DFT-r2SCAN gives AgLaSe2 (space group P21/c) an average volume per atom of 25.4 Å³/atom.